Relaxed structures from a DFT study of one triplet O2 molecule in amorphous Y2Si2O7

They can include metastable forms, forms that only their symmetry keeps from distorting, and reference structures, such as a clean host or a free molecule. Many lattices were held, and may come from another functional. Learned potentials proposed many of the starting structures, and made any amorphous part.

A cell of the film with one added O2 (72 O, 20 Si and 20 Y atoms, net moment 2 μB), relaxed in r2SCAN+rVV10:
112
Lattice="11.2853 0.0111 -0.2338 0.0026 11.2191 -0.3618 -0.2313 -0.3634 11.5603" pbc="T T T"
O 8.745 9.976 -0.118
O 2.825 10.12 -0.129
Y 9.211 2.882 -0.019
O 11.199 9.197 0.01
Y 7.205 0.146 0.099
Y 8.415 6.367 0.198
Si 4.473 2.499 0.497
Y 1.563 3.05 0.756
O 5.354 1.181 1.032
O 10.445 6.138 1.078
O 8.289 4.391 1.311
Y 5.812 7.955 1.342
Si 2.291 10.77 1.263
O 1.351 0.857 1.43
O 8.494 1.382 1.46
O 10.807 3.359 1.499
Y 1.032 7.484 1.51
O 6.019 10.16 1.471
Y 10.495 0.104 1.628
O 6.362 5.92 1.712
O 3.745 7.235 1.704
O 3.615 2.968 1.791
O 8.141 7.966 1.756
Si 10.994 4.888 1.984
O 1.334 5.11 2.077
O 1.435 9.726 2.201
Si 5.137 0.173 2.364
Si 7.119 4.687 2.397
O 3.568 -0.076 2.599
O 8.85 10.513 2.583
O 6.339 3.384 2.926
Si 8.83 8.943 2.859
O 10.414 8.426 3.069
Si 3.587 6.798 3.235
O 10.969 1.12 3.568
O 10.671 5.175 3.559
O 2.056 7.304 3.619
O 5.667 0.828 3.737
Y 7.978 1.261 3.659
Y 4.338 3.229 3.82
O 3.626 5.279 3.83
O 7.824 5.259 3.836
O 4.753 7.6 4.106
O 1.83 2.95 4.293
O 8.083 8.545 4.269
Y 1.095 9.302 4.356
Y 9.492 6.796 4.538
Y 1.447 5.274 4.627
Si 0.861 1.708 4.71
O 3.135 9.386 5.077
O 8.391 2.968 5.157
O 1.808 0.467 5.29
Si 7.791 4.461 5.29
O 8.365 0.177 5.544
Si 4.321 8.369 5.491
O 0.315 7.309 5.568
O 6.237 4.348 5.776
Y 4.09 0.117 5.902
O 4.748 2.256 5.896
O 5.477 9.408 5.976
O 0.041 2.138 6.179
O 8.638 5.473 6.241
Y 7.684 9.592 6.278
O 9.461 8.116 6.502
O 0.336 9.698 6.489
O 0.869 4.708 6.574
O 3.736 7.289 6.58
Si 11.114 8.219 6.607
Si 5.543 3.317 6.848
Y 8.869 1.657 6.935
Si 0.494 3.357 7.265
Y 1.111 0.436 7.561
O 6.795 2.578 7.715
O 3.178 0.063 7.795
O 4.577 4.063 7.834
O 10.326 3.472 7.88
O 7.323 0.136 7.991
O 1.612 2.626 8.176
Y 9.137 6.654 8.19
Si 3.559 7.315 8.217
O 10.27 0.686 8.307
O 0.082 7.588 8.29
O 7.436 8.151 8.382
O 6.898 5.304 8.63
O 2.9 8.714 8.709
Si 6.6 1.301 8.841
O 2.668 6.064 8.791
O 5.034 7.259 8.83
O 5.048 1.192 9.175
O 10.092 9.615 9.299
Y 3.578 3.063 9.399
Si 10.491 4.012 9.453
O 0.193 5.263 9.459
Si 6.213 8.17 9.48
Y 3.653 10.749 9.514
O 1.001 -0.295 9.744
Si 10.662 -0.024 9.693
O 6.431 4.921 9.695
O 5.684 9.69 9.845
Y 1.098 8.716 9.946
O 9.05 4.52 9.985
Si 1.702 5.587 10.033
O 7.466 1.493 10.201
O 9.302 7.277 10.273
O 11.038 2.898 10.438
O 2.249 4.251 10.728
Si 9.608 8.799 10.665
O 6.519 7.401 10.898
O 1.524 6.837 11.034
O 10.143 0.562 11.084
O 3.065 1.486 11.059
O 5.015 3.189 11.182

A cell of the film with one added O2 (72 O, 20 Si and 20 Y atoms, net moment 2 μB), relaxed in r2SCAN+rVV10:
112
Lattice="11.2853 0.0111 -0.2338 0.0026 11.2191 -0.3618 -0.2313 -0.3634 11.5603" pbc="T T T"
O 8.777 10.041 -0.112
O 2.833 10.107 -0.116
Y 9.175 2.875 -0.021
O 11.208 9.209 0.01
Y 7.175 0.138 0.124
Y 8.397 6.392 0.165
Si 4.423 2.424 0.533
Y 1.527 3.036 0.739
O 10.424 6.098 1.044
O 5.296 1.107 1.065
O 8.274 4.399 1.282
Si 2.298 10.74 1.284
Y 5.821 7.973 1.385
O 1.384 0.846 1.464
O 8.486 1.384 1.459
O 10.782 3.325 1.511
Y 0.991 7.471 1.513
Y 10.515 0.128 1.625
O 6.074 10.161 1.56
O 6.364 5.929 1.701
O 3.756 7.231 1.696
O 8.162 7.971 1.738
O 3.573 2.928 1.813
Si 10.971 4.863 1.972
O 1.311 5.086 2.06
O 1.415 9.706 2.206
O 3.576 11.052 2.29
Si 5.131 0.14 2.423
Si 7.112 4.687 2.382
O 8.906 10.504 2.591
Si 8.86 8.931 2.848
O 6.325 3.387 2.905
O 10.431 8.379 3.055
Si 3.586 6.79 3.223
O 10.661 5.167 3.546
O 10.96 1.139 3.57
O 2.052 7.289 3.606
Y 7.997 1.244 3.664
O 5.643 0.845 3.779
Y 4.343 3.222 3.837
O 7.82 5.248 3.826
O 3.624 5.27 3.816
O 4.752 7.592 4.098
O 1.842 2.942 4.29
O 8.098 8.54 4.252
Y 1.102 9.281 4.358
Y 9.489 6.783 4.543
Y 1.444 5.257 4.608
Si 0.87 1.704 4.704
O 8.388 2.961 5.149
O 3.14 9.378 5.076
O 1.811 0.454 5.274
Si 7.782 4.454 5.284
O 8.39 0.173 5.54
Si 4.328 8.363 5.486
O 0.314 7.292 5.575
O 6.227 4.335 5.765
Y 4.097 0.117 5.893
O 4.727 2.272 5.944
O 5.489 9.402 5.959
O 0.067 2.132 6.178
O 8.615 5.466 6.247
Y 7.694 9.589 6.266
O 9.456 8.107 6.492
O 0.328 9.689 6.48
O 0.93 4.689 6.57
O 3.744 7.286 6.578
Si 11.107 8.21 6.606
Y 8.882 1.662 6.933
Si 5.557 3.328 6.876
Si 0.531 3.347 7.265
Y 1.117 0.422 7.544
O 6.821 2.585 7.725
O 3.177 0.039 7.78
O 10.351 3.47 7.849
O 4.639 4.092 7.892
O 7.331 0.137 7.968
O 1.636 2.607 8.186
Y 9.122 6.655 8.21
Si 3.578 7.32 8.216
O 10.291 0.707 8.312
O 0.067 7.599 8.298
O 7.45 8.16 8.386
O 2.904 8.709 8.714
Si 6.604 1.29 8.832
O 2.701 6.069 8.811
O 5.067 7.299 8.801
O 5.043 1.192 9.139
O 10.1 9.645 9.304
Y 3.6 3.046 9.409
Si 10.451 4.074 9.399
O 0.219 5.271 9.418
Si 6.224 8.22 9.476
Y 3.639 10.749 9.498
O 1.024 -0.303 9.732
Si 10.69 -0.007 9.694
O 8.991 4.663 9.789
O 5.687 9.745 9.807
Si 1.712 5.578 10.032
Y 1.104 8.705 9.953
O 6.371 5.011 10.056
O 7.464 1.455 10.201
O 9.298 7.318 10.283
O 5.21 5.261 10.354
O 10.937 3.006 10.461
O 2.252 4.234 10.724
Si 9.615 8.835 10.669
O 6.523 7.534 10.932
O 1.513 6.82 11.042
O 10.218 0.612 11.088
O 3.025 1.461 11.059
O 5.046 3.046 11.225

A cell of the film with one added O2 (72 O, 20 Si and 20 Y atoms, net moment 2 μB), relaxed in r2SCAN+rVV10:
112
Lattice="11.2853 0.0111 -0.2338 0.0026 11.2191 -0.3618 -0.2313 -0.3634 11.5603" pbc="T T T"
O 8.71 9.916 -0.111
O 2.865 10.133 -0.106
Y 7.25 0.123 -0.042
Y 9.15 2.864 -0.004
O 11.185 9.246 0.073
Y 8.416 6.339 0.177
Si 4.433 2.576 0.354
O 5.314 1.204 0.723
Y 1.529 3.017 0.728
O 10.422 6.052 1.089
Y 5.894 8.046 1.228
O 8.284 4.375 1.302
O 6.038 10.276 1.251
Si 2.332 10.774 1.287
O 1.36 0.83 1.408
O 8.48 1.33 1.439
O 10.778 3.278 1.523
Y 10.525 0.115 1.621
Y 0.922 7.469 1.616
O 3.613 2.937 1.701
O 6.477 6.029 1.652
O 8.21 7.99 1.733
O 3.951 7.322 1.859
Si 10.98 4.811 2.001
Si 5.169 0.305 2.134
O 1.313 5.049 2.084
O 1.526 9.716 2.243
Si 7.129 4.767 2.38
O 3.64 0.011 2.542
O 8.976 10.46 2.618
O 6.256 3.538 2.858
Si 8.967 8.882 2.853
O 10.541 8.322 3.006
Si 3.661 6.75 3.319
O 5.777 1.095 3.387
O 6.048 9.113 3.531
O 11.054 1.033 3.592
Y 8.036 1.202 3.628
O 10.696 5.106 3.581
O 2.1 7.253 3.627
Y 4.35 3.123 3.756
O 3.615 5.177 3.756
O 7.871 5.272 3.823
O 6.045 10.195 4.134
O 1.867 2.895 4.311
O 8.29 8.491 4.306
O 4.723 7.336 4.443
Y 1.191 9.284 4.396
Y 1.496 5.206 4.609
Y 9.582 6.725 4.608
Si 0.921 1.648 4.746
O 8.41 2.935 5.102
O 3.23 9.335 5.13
Si 7.807 4.433 5.254
O 1.88 0.437 5.374
O 8.341 0.121 5.549
O 0.375 7.306 5.59
O 6.247 4.298 5.696
Si 4.261 8.225 5.721
O 4.817 2.144 5.874
Y 4.14 0.018 6.149
O 0.049 2.099 6.179
O 8.641 5.417 6.254
Y 7.693 9.506 6.345
O 5.434 9.158 6.356
O 0.363 9.69 6.497
O 0.836 4.693 6.561
O 9.527 8.07 6.565
O 3.466 7.214 6.73
Si 5.564 3.287 6.784
Y 8.86 1.628 6.9
Si -0.106 8.193 6.873
Si 0.481 3.337 7.249
Y 1.083 0.421 7.618
O 6.829 2.596 7.672
O 4.59 4.076 7.724
O 3.096 -0.114 7.913
O 10.309 3.437 7.856
O 7.274 0.119 7.971
O 1.605 2.623 8.167
Y 9.213 6.598 8.23
O 10.225 0.637 8.301
O 0.192 7.596 8.324
O 7.487 8.05 8.345
Si 3.533 7.212 8.361
Si 6.572 1.333 8.784
O 5.081 7.113 8.764
O 2.974 8.613 8.944
O 5.002 1.226 9.04
O 2.685 5.938 8.962
Y 3.541 3.218 9.338
O 10.061 9.576 9.315
Si 10.388 4.01 9.418
Si 6.235 8.069 9.403
O 0.951 10.909 9.427
O 0.109 5.264 9.47
Y 3.698 10.743 9.595
Si 10.61 -0.063 9.695
O 8.921 4.579 9.832
O 5.719 9.596 9.774
Y 1.11 8.723 10.032
O 7.425 1.534 10.148
Si 1.594 5.558 10.135
O 9.383 7.247 10.307
O 10.895 2.927 10.451
Si 9.611 8.776 10.7
O 2.114 4.202 10.795
O 6.567 7.302 10.811
O 3.014 1.57 10.927
O 10.07 0.543 11.069
O 4.959 3.308 11.072
O 1.429 6.812 11.127
